Simulation summary

compound & space group & method & cell volume per atom [Å³ per atom] \\
\hline
Ca-Mg-Cu compound Ca$_2$MgCu$_2$ & #71 & BEEF-vdW & 24.0 \\